bare Ir(111), O atom (bonded to C, and to Ir of the surface; accepting an H bond from O) of intact adsorbed hexafluoroacetylacetone (enol), coverage 0.98 per nm² by RPBE ΔSCF on r²SCAN+rVV10 geometries (remark: not checked against measurements) → core-level O 1s binding-energy shift (relative to O bonded to C in gaseous Hhfac, after adding the adsorbate-free surface's work function) -2.90 eV